{"compound": "(001)-oriented polar orthorhombic ZrO₂ (space group Pca2_1) between short-circuited titanium-terminated TiN(111) electrodes", "system": "8 cation planes thick, rock-salt TiN strained to fit the film, abrupt single-domain model, polarization counted from cubic fluorite, with 1/2 F added for each outermost cation at its top interface", "method": "r2SCAN+rVV10", "remark": "not checked against measurements", "energy difference between the polarities (polarized up minus down) [J/m²]": -0.15, "voltage on the top electrode that makes both polarities equally stable (to first order) [V]": 0.15}
{"compound": "slab of hexagonal wurtzite AlN(0001) in contact on both sides with the (0001) surface of short-circuited ruthenium electrodes", "system": "8 cation planes thick, hcp Ru strained to fit the film, abrupt single-domain model, with 1/3 N added for each outermost cation at its top interface", "method": "PBEsol with a finer k-mesh on r2SCAN+rVV10 geometries", "remark": "not checked against measurements", "energy difference between the polarities (polarized up minus down) [J/m²]": -0.99}
{"compound": "(001)-oriented polar orthorhombic HfO₂ (space group Pca2_1) between short-circuited titanium-terminated TiN(111) electrodes", "system": "8 cation planes thick, rock-salt TiN strained to fit the film, abrupt single-domain model, polarization counted from cubic fluorite, with 1/2 F added for each outermost cation at its top interface", "method": "PBEsol with a finer k-mesh on r2SCAN+rVV10 geometries", "remark": "not checked against measurements", "energy difference between the polarities (polarized up minus down) [J/m²]": -0.21}
{"compound": "a shorted capacitor of tetragonal (P4mm) PbZr0.5Ti0.5O3 (001) between Co-ended CoAl(001) electrodes", "system": "16 cation planes thick, ending in (Zr,Ti)O2 below and PbO above, ordered alloy, CsCl-type CoAl strained to fit the film, abrupt single-domain model", "method": "PBEsol with a finer k-mesh on r2SCAN+rVV10 geometries", "remark": "not checked against measurements; an energy is sensitive to spin", "energy difference between the polarities (polarized up minus down) [J/m²]": 0.10}
{"compound": "a shorted capacitor of wurtzite Al0.67Sc0.33N (0001) between Ti-ended TiN(111) electrodes", "system": "8 cation planes thick, ordered alloy with zigzag chains of the rarer cation, rock-salt TiN strained to fit the film, abrupt single-domain model, with Hf in place of all the outermost cations at its top interface", "method": "PBEsol with a finer k-mesh on r2SCAN+rVV10 geometries", "remark": "not checked against measurements; the electrode is strained by up to 5.6%", "energy difference between the polarities (polarized up minus down) [J/m²]": -0.76}
{"compound": "Mo(110)/w-Al₀.₆₇Sc₀.₃₃N(0001)/Mo(110) capacitor in short circuit", "system": "8 cation planes thick, ordered alloy with zigzag chains of the rarer cation, bcc Mo strained to fit the film, abrupt single-domain model, with Al in place of the metal of the electrode's first plane at its top interface", "method": "spin-polarized r2SCAN+rVV10 on geometries relaxed without spin", "remark": "not checked against measurements; an electrode reconstructed", "energy difference between the polarities (polarized up minus down) [J/m²]": 0.07}
{"compound": "a shorted capacitor of polar (Pca21) Hf0.5Zr0.5O2 (001) between O-ended RuO2(100) electrodes", "system": "8 cation planes thick, ordered alloy, rutile RuO2 strained to fit the film, abrupt single-domain model, polarization counted from cubic fluorite, with 1/2 O removed and 1/2 N added for each outermost cation at its top interface", "method": "LDA on r2SCAN+rVV10 geometries", "remark": "not checked against measurements; an electrode reconstructed; an energy is sensitive to spin", "energy difference between the polarities (polarized up minus down) [J/m²]": 0.27}
{"compound": "MFM capacitor at V = 0 (film: Pca21 Hf₀.₅Zr₀.₅O₂ (001), both electrodes: Mo (110))", "system": "8 cation planes thick, ordered alloy, bcc Mo strained to fit the film, single domain, polarization counted from cubic fluorite, with In in place of all the outermost cations and 1/2 O removed for each outermost cation at its top interface", "method": "PBEsol with a finer k-mesh on r2SCAN+rVV10 geometries", "remark": "not checked against measurements; an interface reacted", "energy difference between the polarities (polarized up minus down) [J/m²]": -1.18}
{"compound": "a shorted capacitor of polar (Pca21) Hf0.5Zr0.5O2 (001) between Ti-ended TiN(111) electrodes", "system": "8 cation planes thick, ordered alloy, rock-salt TiN strained to fit the film, abrupt single-domain model, polarization counted from cubic fluorite, with Sc in place of all the outermost cations and 1/2 O removed for each outermost cation at its top interface", "method": "RPBE on r2SCAN+rVV10 geometries", "remark": "not checked against measurements", "energy difference between the polarities (polarized up minus down) [J/m²]": -0.50}
{"compound": "(001)-oriented polar orthorhombic Hf₀.₅Zr₀.₅O₂ (space group Pca2_1) between short-circuited tantalum-terminated TaN(111) electrodes", "system": "8 cation planes thick, ordered alloy, rock-salt TaN strained to fit the film, abrupt single-domain model, polarization counted from cubic fluorite, with 1 O removed for each outermost cation at its top interface", "method": "PBEsol with a finer k-mesh on r2SCAN+rVV10 geometries", "remark": "not checked against measurements; an electrode reconstructed", "energy difference between the polarities (polarized up minus down) [J/m²]": 0.13}